DFT results

| crystal | symmetry | case | functional | result |
|---|---|---|---|---|
| InAl2NSb2 | #8 | - | PET-OMat-S (machine-learned potential) | bulk modulus B 41 GPa |
| Li2MnSiSe4 | #121 | biaxially strained by +0.75% in the (001) plane | hybrid DFT (HSE06) | largest atomic spin magnetic moment 4.516 Bohr magnetons; energy difference ΔE with respect to the unstrained lattice 0.515 meV per atom; mean biaxial stress (tension positive) 0.473 GPa |